formula; symmetry; functional; result
cubic SnMnCu2; Fm-3m, #225; r2SCAN meta-GGA; "per-atom electron population of the occupied Sn(5p) states 3.6; occupied Sn 5p band center relative to the Fermi level -4.27 eV"
cubic Li13P4N10Cl3; Fm-3m, #225; r2SCAN meta-GGA; "per-atom electron population of the occupied P(3p) states 1.4; band center ε_3p − E_VBM of occupied P states -6.04 eV; per-atom electron population of the occupied N(2p) states 4.6; band center ε_2p − E_VBM of occupied N states -2.69 eV; per-atom electron population of the occupied Cl(3p) states 5.7; band center ε_3p − E_VBM of occupied Cl states -3.33 eV"
monoclinic ordered Sc3AsTe0.5Se1.5; C2/m, #12; r2SCAN meta-GGA; "per-atom electron population of the occupied Sc(3d) states 1.9; occupied Sc 3d band center relative to the Fermi level -3.17 eV; per-atom electron population of the occupied As(4s) states 1.6; occupied As 4s band center relative to the Fermi level -11.76 eV; per-atom electron population of the occupied As(4p) states 4.1; occupied As 4p band center relative to the Fermi level -3.61 eV"
cubic AlTlRb2F6; Fm-3m, #225; r2SCAN meta-GGA; "per-atom electron population of the occupied Al(3p) states 0.5; band center ε_3p − E_VBM of occupied Al states -3.96 eV; per-atom electron population of the occupied F(2p) states 5.7; band center ε_2p − E_VBM of occupied F states -2.75 eV"
cubic Zn11Co2; I-43m, #217; r2SCAN meta-GGA; "per-atom electron population of the occupied Co(3d) states 8.2; occupied Co 3d band center relative to the Fermi level -1.63 eV; per-atom electron population of the occupied Zn(3d) states 10; occupied Zn 3d band center relative to the Fermi level -7.74 eV"
cubic ZnRh2Ti; Fm-3m, #225; r2SCAN meta-GGA; "per-atom electron population of the occupied Ti(3d) states 2.8; occupied Ti 3d band center relative to the Fermi level -2.89 eV; per-atom electron population of the occupied Rh(4d) states 8.5; occupied Rh 4d band center relative to the Fermi level -3.12 eV; per-atom electron population of the occupied Zn(3d) states 10; occupied Zn 3d band center relative to the Fermi level -7.31 eV"
monoclinic Au4LaBa3; Pm, #6; r2SCAN meta-GGA; "per-atom electron population of the occupied Au(5d) states 9.8; occupied Au 5d band center relative to the Fermi level -4.70 eV"
rhombohedral PtY2Te; R-3m, #166; r2SCAN+rVV10; "per-atom electron population of the occupied Te(5p) states 4.6; occupied Te 5p band center relative to the Fermi level -3.48 eV"
monoclinic InHfSc3; P2_1/m, #11; r2SCAN meta-GGA; "per-atom electron population of the occupied In(5p) states 2.8; occupied In 5p band center relative to the Fermi level -2.06 eV"
tetragonal Ir4Rh5Ta4; I4/m, #87; r2SCAN meta-GGA; "per-atom electron population of the occupied Ta(5d) states 3.8; occupied Ta 5d band center relative to the Fermi level -3.53 eV; per-atom electron population of the occupied Rh(4d) states 8.2; occupied Rh 4d band center relative to the Fermi level -3.29 eV; per-atom electron population of the occupied Ir(5d) states 7.9; occupied Ir 5d band center relative to the Fermi level -3.35 eV"
trigonal PuCdKBr6; P-31c, #163; r2SCAN+U; "per-atom electron population of the occupied K(3p) states 6.0; band center ε_3p − E_VBM of occupied K states -12.71 eV; per-atom electron population of the occupied Cd(4d) states 10; band center ε_4d − E_VBM of occupied Cd states -7.74 eV; per-atom electron population of the occupied Pu(6d) states 1.8; per-atom electron population of the occupied Pu(5f) states 5.2"
cubic SnIrTi6; Pm-3, #200; r2SCAN meta-GGA; "per-atom electron population of the occupied Ti(3d) states 3.0; occupied Ti 3d band center relative to the Fermi level -1.27 eV; per-atom electron population of the occupied Ir(5d) states 7.9; occupied Ir 5d band center relative to the Fermi level -3.00 eV; per-atom electron population of the occupied Sn(5s) states 1.3; occupied Sn 5s band center relative to the Fermi level -8.41 eV"
monoclinic Co3BiRb2F12; C2/m, #12; r2SCAN+U; "per-atom electron population of the occupied Co(3d) states 7.0; band center ε_3d − E_VBM of occupied Co states -3.34 eV; per-atom electron population of the occupied F(2p) states 5.7; band center ε_2p − E_VBM of occupied F states -4.10 eV"
cubic GaRhCu2; F-43m, #216; r2SCAN meta-GGA; "per-atom electron population of the occupied Ga(4p) states 2.5; occupied Ga 4p band center relative to the Fermi level -4.18 eV"
orthorhombic In4Pt4Sr3; Immm, #71; r2SCAN meta-GGA; "per-atom electron population of the occupied Pt(5d) states 9.3; occupied Pt 5d band center relative to the Fermi level -2.88 eV; per-atom electron population of the occupied In(5s) states 1.3; occupied In 5s band center relative to the Fermi level -5.68 eV; per-atom electron population of the occupied In(5p) states 2.2; occupied In 5p band center relative to the Fermi level -2.93 eV"
monoclinic IrInF6; C2/m, #12; r2SCAN+rVV10; "per-atom electron population of the occupied In(5s) states 0.4; band center ε_5s − E_VBM of occupied In states -7.60 eV; per-atom electron population of the occupied In(5p) states 0.5; band center ε_5p − E_VBM of occupied In states -6.37 eV; per-atom electron population of the occupied Ir(5d) states 6.9; band center ε_5d − E_VBM of occupied Ir states -1.85 eV"
Pd4Zn2InSn; P4/mmm; r2SCAN meta-GGA; "per-atom electron population of the occupied In(5p) states 2.5; occupied In 5p band center relative to the Fermi level -3.62 eV; per-atom electron population of the occupied Sn(5s) states 1.4; occupied Sn 5s band center relative to the Fermi level -8.52 eV; per-atom electron population of the occupied Sn(5p) states 3.0; occupied Sn 5p band center relative to the Fermi level -4.04 eV"
RbHgGeSe3; C2/m; r2SCAN+rVV10; "per-atom electron population of the occupied Rb(4p) states 6.0; band center ε_4p − E_VBM of occupied Rb states -10.70 eV; per-atom electron population of the occupied Hg(5d) states 9.9; band center ε_5d − E_VBM of occupied Hg states -7.19 eV; per-atom electron population of the occupied Ge(4s) states 1.3; band center ε_4s − E_VBM of occupied Ge states -9.28 eV"
orthorhombic TiFeO3; Cmcm, #63; r2SCAN+U; "per-atom electron population of the occupied Fe(3d) states 6.2; band center ε_3d − E_VBM of occupied Fe states -3.41 eV; per-atom electron population of the occupied Ti(3d) states 2.0; band center ε_3d − E_VBM of occupied Ti states -4.63 eV; per-atom electron population of the occupied O(2p) states 5.0; band center ε_2p − E_VBM of occupied O states -4.15 eV"
monoclinic Tl2Ni(SeO4)2·6H2O; P2_1/c, #14; r2SCAN+U; "per-atom electron population of the occupied H(1s) states 0.4; band center ε_1s − E_VBM of occupied H states -7.03 eV; per-atom electron population of the occupied Se(4p) states 1.4; band center ε_4p − E_VBM of occupied Se states -5.39 eV; per-atom electron population of the occupied O(2p) states 4.9; band center ε_2p − E_VBM of occupied O states -3.10 eV"
Sr2Au3Ga4Sb; P-4m2; r2SCAN meta-GGA; "per-atom electron population of the occupied Au(5d) states 9.6; occupied Au 5d band center relative to the Fermi level -5.07 eV; per-atom electron population of the occupied Ga(4s) states 1.4; occupied Ga 4s band center relative to the Fermi level -6.21 eV; per-atom electron population of the occupied Ga(4p) states 2.4; occupied Ga 4p band center relative to the Fermi level -3.12 eV"
rhombohedral Ga2AuAgSc4; R-3m, #166; r2SCAN meta-GGA; "per-atom electron population of the occupied Sc(3d) states 1.8; occupied Sc 3d band center relative to the Fermi level -2.08 eV; per-atom electron population of the occupied Ag(4d) states 9.7; occupied Ag 4d band center relative to the Fermi level -5.38 eV; per-atom electron population of the occupied Au(5d) states 9.6; occupied Au 5d band center relative to the Fermi level -5.33 eV"
Zr2Pd2Bi; P4/mbm; r2SCAN meta-GGA; "per-atom electron population of the occupied Zr(4d) states 2.9; occupied Zr 4d band center relative to the Fermi level -2.56 eV; per-atom electron population of the occupied Pd(4d) states 9.2; occupied Pd 4d band center relative to the Fermi level -4.03 eV; per-atom electron population of the occupied Bi(6s) states 1.7; occupied Bi 6s band center relative to the Fermi level -11.75 eV"
CuSi; Pnma; r2SCAN meta-GGA; "per-atom electron population of the occupied Cu(3d) states 9.7; occupied Cu 3d band center relative to the Fermi level -3.81 eV; per-atom electron population of the occupied Si(3p) states 3.1; occupied Si 3p band center relative to the Fermi level -4.52 eV"
hexagonal Ga3InAg3; P6_3/mmc, #194; r2SCAN meta-GGA; "per-atom electron population of the occupied Ag(4d) states 9.8; occupied Ag 4d band center relative to the Fermi level -5.20 eV; per-atom electron population of the occupied In(5s) states 1.5; occupied In 5s band center relative to the Fermi level -5.23 eV; per-atom electron population of the occupied In(5p) states 2.1; occupied In 5p band center relative to the Fermi level -3.00 eV"
tetragonal Ga2ZnFeBa; P4/mmm, #123; r2SCAN meta-GGA; "per-atom electron population of the occupied Ba(5p) states 5.9; occupied Ba 5p band center relative to the Fermi level -13.67 eV; per-atom electron population of the occupied Fe(3d) states 6.9; occupied Fe 3d band center relative to the Fermi level -2.29 eV; per-atom electron population of the occupied Zn(3d) states 10; occupied Zn 3d band center relative to the Fermi level -7.13 eV"
monoclinic SnSc4AsSe2; P2/m, #10; r2SCAN meta-GGA; "per-atom electron population of the occupied Sc(3d) states 1.8; occupied Sc 3d band center relative to the Fermi level -2.86 eV; per-atom electron population of the occupied Sn(5s) states 1.4; occupied Sn 5s band center relative to the Fermi level -7.75 eV; per-atom electron population of the occupied Sn(5p) states 3.3; occupied Sn 5p band center relative to the Fermi level -2.08 eV"
trigonal Ba3P2Se8; P-3m1, #164; r2SCAN+rVV10; "per-atom electron population of the occupied Ba(5p) states 6.0; band center ε_5p − E_VBM of occupied Ba states -12.94 eV; per-atom electron population of the occupied P(3p) states 2.9; per-atom electron population of the occupied Se(4p) states 4.8; band center ε_4p − E_VBM of occupied Se states -2.24 eV"
monoclinic AgSb; C2/m, #12; r2SCAN meta-GGA; "per-atom electron population of the occupied Ag(4d) states 9.8; occupied Ag 4d band center relative to the Fermi level -5.05 eV; per-atom electron population of the occupied Sb(5s) states 1.8; occupied Sb 5s band center relative to the Fermi level -9.45 eV; per-atom electron population of the occupied Sb(5p) states 3.5; occupied Sb 5p band center relative to the Fermi level -3.32 eV"
Ti6CoAs2; P-62m; r2SCAN meta-GGA; "per-atom electron population of the occupied As(4p) states 3.9; occupied As 4p band center relative to the Fermi level -4.15 eV"
tetragonal Sn2Pt9V; P4/mmm, #123; r2SCAN meta-GGA; "per-atom electron population of the occupied Sn(5p) states 2.5; occupied Sn 5p band center relative to the Fermi level -5.51 eV"
SmMg2H7; P41212; r2SCAN meta-GGA; "per-atom electron population of the occupied Sm(5d) states 2.2; band center ε_5d − E_VBM of occupied Sm states -2.62 eV; per-atom electron population of the occupied H(1s) states 1.4; band center ε_1s − E_VBM of occupied H states -2.84 eV"